Simulation summary

HSE06 run on NaAg3O4 (space group Pm-3n) finished: net spin moment = 0.06 Bohr magnetons per atom
r2SCAN+rVV10 run on KInS2 (space group P212121) finished: net spin moment = 0.00 Bohr magnetons per atom
r2SCAN+U run on orthorhombic YCoO3 finished: net spin moment = 0.00 Bohr magnetons per atom
r2SCAN run on Zn4PS2Br (space group I-42m) finished: net spin moment = 0.00 Bohr magnetons per atom